First-principles data

tetragonal (P42/nmc) Hf0.5Zr0.5O2 co-doped with 12.5 at.% Ga and 12.5 at.% Ta (cation basis), cell and ions relaxed to zero stress, single Hf12Zr12Ga4Ta4O64 SQS cell; LDA (remark: the same calculation in r2SCAN+rVV10 missed its lab check); energy relative to the polar Pca21 phase: -12.0 meV per formula unit
P42/nmc-phase HfO2 whose cation sites are 6.25% Ta and whose anion sites are 3.12% N, cell and ions relaxed to zero stress, single Hf30Ta2O62N2 SQS cell; LDA (remark: the same calculation in r2SCAN+rVV10 missed its lab check; the tetragonal cell is distorted, and is tetragonal only on average); energy relative to the polar Pca21 phase: 65.0 meV per formula unit
m-phase ZrO2 (P21/c) with a titanium content of 9.38% of all cations, cell and ions relaxed to zero stress, single Zr29Ti3O64 SQS cell; r2SCAN (remark: not checked against measurements); energy relative to the polar Pca21 phase: -49.5 meV per formula unit
monoclinic (P21/c) Hf0.5Zr0.5O2 with La on 12.5% of the cation sites, Si on 6.25% of the cation sites and compensating vacancies on 3.12% of the O sites, stress-free, one quasi-random Hf13Zr13La4Si2O62 cell; LDA (remark: not checked against measurements); energy relative to the polar Pca21 phase: 16.1 meV per formula unit
Y:ZrO2, tetragonal P42/nmc, 6.25% cation-site substitution with 1.56% compensating and 3.12% additional uncompensated O-site vacancies, cell and ions relaxed to zero stress, single Zr30Y2O61 SQS cell; r2SCAN+rVV10 (remark: this method missed its lab check); energy relative to the polar Pca21 phase: -14.7 meV per formula unit
tetragonal-phase Hf0.25Zr0.75O2 with space group P42/nmc, cell and ions relaxed to zero stress, single Zr24Hf8O64 SQS cell; HSE06 on r2SCAN+rVV10 geometries (remark: the same calculation in r2SCAN+rVV10 missed its lab check); energy relative to the polar Pca21 phase: 42.8 meV per formula unit
P42/nmc-phase Hf0.5Zr0.5O2 whose cation sites are 6.25% V and whose anion sites are 3.12% N, cell and ions relaxed to zero stress, single Hf15Zr15V2O62N2 SQS cell; r2SCAN (remark: the same calculation in r2SCAN+rVV10 missed its lab check); energy relative to the polar Pca21 phase: 24.2 meV per formula unit
monoclinic (P21/c) Hf0.5Zr0.5O2 with Ge on 3.12% of the cation sites and uncompensated vacancies on 3.12% of the O sites, stress-free, one quasi-random Zr16Hf15GeO62 cell; LDA (remark: not checked against measurements); energy relative to the polar Pca21 phase: -43.5 meV per formula unit
Y-doped tetragonal (P42/nmc) HfO2 with Y on 18.8% of cation sites and compensating vacancies on 4.69% of O sites, cell and ions relaxed to zero stress, single Hf26Y6O61 SQS cell; HSE06 on r2SCAN+rVV10 geometries (remark: the same calculation in r2SCAN+rVV10 missed its lab check; the polar phase is strongly distorted; the tetragonal cell is distorted, and is tetragonal only on average; nearer to cubic than to tetragonal); energy relative to the polar Pca21 phase: -47.9 meV per formula unit
O-deficient, B-doped monoclinic HfO2 (P21/c), 12.5% of cation sites holding B and 3.12% of O sites empty for charge neutrality, cell and ions relaxed to zero stress, single Hf28B4O62 SQS cell; PBEsol (remark: not checked against measurements); energy relative to the polar Pca21 phase: -72.1 meV per formula unit
HfO2, tetragonal, S.G. P42/nmc, 9.38% of cation sites occupied by Si, cell and ions relaxed to zero stress, single Hf29Si3O64 SQS cell; HSE06 on r2SCAN+rVV10 geometries (remark: the same calculation in r2SCAN+rVV10 missed its lab check; the polar phase is strongly distorted; the tetragonal cell is distorted, and is tetragonal only on average); energy relative to the polar Pca21 phase: -48.3 meV per formula unit
HfO2 in the monoclinic P21/c phase with cation-site fractions of 6.25% Y and 3.12% Ti and a compensating O-site vacancy fraction of 1.56%, cell and ions relaxed to zero stress, single Hf29Y2TiO63 SQS cell; r2SCAN (remark: not checked against measurements); energy relative to the polar Pca21 phase: -57.1 meV per formula unit
nonpolar Pbcn phase of HfO2 with 6.25% cation-site Al and 3.12% anion-site F substitution, cell and ions relaxed to zero stress, single Hf30Al2O62F2 SQS cell; r2SCAN (remark: not checked against measurements); energy relative to the polar Pca21 phase: -2.8 meV per formula unit
tetragonal (P42/nmc) ZrO2 co-doped with Al on 12.5% and Ge on 6.25% of the cation sites, with compensating vacancies on 3.12% of the O sites, cell and ions relaxed to zero stress, single Zr26Al4Ge2O62 SQS cell; r2SCAN+rVV10 (remark: this method missed its lab check; the polar phase is strongly distorted; the tetragonal cell is distorted, and is tetragonal only on average); energy relative to the polar Pca21 phase: -112.5 meV per formula unit
tetragonal (P42/nmc) ZrO2 with Sn on 6.25% of the cation sites and uncompensated vacancies on 3.12% of the O sites, stress-free, one quasi-random Zr30Sn2O62 cell; PBEsol (remark: the same calculation in r2SCAN+rVV10 missed its lab check); energy relative to the polar Pca21 phase: 6.0 meV per formula unit
Ti-doped antipolar orthorhombic Pbca ZrO2 with 3.12% of the cation sites occupied by Ti, cell and ions relaxed to zero stress, single Zr31TiO64 SQS cell; HSE06 on r2SCAN+rVV10 geometries (remark: not checked against measurements); energy relative to the polar Pca21 phase: -5.0 meV per formula unit
tetragonal (P42/nmc) HfO2 with Ni on 6.25% of the cation sites and compensating vacancies on 3.12% of the O sites, stress-free, one quasi-random Hf30Ni2O62 cell; LDA (remark: the same calculation in r2SCAN+rVV10 missed its lab check; the tetragonal cell is distorted, and is tetragonal only on average); energy relative to the polar Pca21 phase: 1.7 meV per formula unit
lanthanum and niobium co-doped HfO2, monoclinic P21/c polymorph, 3.12% and 3.12% of cation sites respectively, cell and ions relaxed to zero stress, single Hf30LaNbO64 SQS cell; HSE06 on r2SCAN+rVV10 geometries (remark: not checked against measurements); energy relative to the polar Pca21 phase: -58.0 meV per formula unit
tetragonal HfO2 in P42/nmc with Zr on 25% of cation sites, dopants filling adjacent cation planes in sequence, normal to c of the polar phase, Hf24Zr8O64 supercell, zero stress; r2SCAN (remark: the same calculation in r2SCAN+rVV10 missed its lab check); energy relative to the polar Pca21 phase: 69.7 meV per formula unit
O-deficient, Sr-doped monoclinic Hf0.5Zr0.5O2 (P21/c), 6.25% of cation sites holding Sr and 3.12% of O sites empty for charge neutrality, cell and ions relaxed to zero stress, single Hf15Zr15Sr2O62 SQS cell; HSE06 on r2SCAN+rVV10 geometries (remark: not checked against measurements); energy relative to the polar Pca21 phase: -39.6 meV per formula unit
antipolar orthorhombic (Pbca) HfO2 with Y on 3.12% of the cation sites and F on 1.56% of the anion sites, stress-free, one quasi-random Hf31YO63F cell; r2SCAN+rVV10 (remark: not checked against measurements); energy relative to the polar Pca21 phase: -18.2 meV per formula unit
antipolar orthorhombic (Pbca) ZrO2 with Y on 18.8% of the cation sites and compensating vacancies on 4.69% of the O sites, stress-free, one quasi-random Zr26Y6O61 cell; HSE06 on r2SCAN+rVV10 geometries (remark: not checked against measurements; the polar phase is strongly distorted; a more distorted form of the stress-free polar phase is lower; the antipolar phase is strongly distorted; a more distorted form of the stress-free antipolar phase is lower); energy relative to the polar Pca21 phase: -7.4 meV per formula unit
Pb-doped tetragonal (P42/nmc) ZrO2 with Pb on 3.12% of cation sites and compensating vacancies on 1.56% of O sites, cell and ions relaxed to zero stress, single Zr31PbO63 SQS cell; PBEsol (remark: the same calculation in r2SCAN+rVV10 missed its lab check); energy relative to the polar Pca21 phase: 25.0 meV per formula unit
Pbcn-phase HfO2 with Ga and Nb substituting 12.5% and 12.5% of the cations, respectively, cell and ions relaxed to zero stress, single Hf24Ga4Nb4O64 SQS cell; PBEsol (remark: not checked against measurements); energy relative to the polar Pca21 phase: 7.7 meV per formula unit